DFT results

Within DFT (PBEsol), the BaMg2Ag4Zn (11-20) surface (space group R-3m, rhombohedral) (4.6 Å thick) is found to have a work function of 3.43 eV.
Within AM05, a phosphorus atom occupying a tellurium lattice site (site 3 of 3) in a sheet of ScSb5Se6Te3 (on 1 of 9 sublattice sites) (remark: doubtful) is found to have a work function of 4.85 eV.
the Sc3Ru2Au (101) surface (space group P4/mmm, tetragonal) (12.3 Å thick) was studied in r²SCAN+SOC, where its work function equals 3.33 eV.
the NbVCo2 (110) surface (space group P4/mmm, tetragonal) (3.9 Å thick) was studied in DFT (PBEsol), where its work function equals 4.26 eV.
the Co2Si3 (0001) surface (space group P-3m1, trigonal) (13.9 Å thick) was studied in DFT-LDA, where its work function equals 4.82 eV.
Within DFT (PBEsol), a slab model of the (100) surface of LaAu3Al3 (with a thickness of about 9 Å, orientation given in the ordered crystal's own axes) is found to have a work function of 4.14 eV.
Within HSE06 hybrid DFT, the Ni2AuCu8 (001) surface (space group C2/m, monoclinic) (11.0 Å thick) is found to have a work function of 4.28 eV.
A slab model of the (110) surface of ordered W0.4Mo0.6 (approx. thickness 9 Å, Co instead of the outermost Mo) was studied in DFT (PBEsol), where its work function equals 4.63 eV.
the V3Cr4 (11-20) surface (space group R3m, rhombohedral) (8.1 Å thick) was studied in HSE06 hybrid DFT, where its work function equals 4.87 eV.
A slab model of the (001) surface of Ba3Pd3Cu (with a thickness of about 15 Å, orientation given in the ordered crystal's own axes) was studied in HSEsol+SOC, where its work function equals 2.48 eV.
Within r2SCAN meta-GGA, the (11-20) surface of Nb2VWC3 (space group R3m) (7.7 Å film) is found to have a work function of 3.71 eV.
A slab model of the (110) surface of Ir2ZnAl (approx. thickness 13 Å, Co instead of the outermost Ir) was studied in HSE06 hybrid DFT (remark: doubtful), where its work function equals 4.81 eV.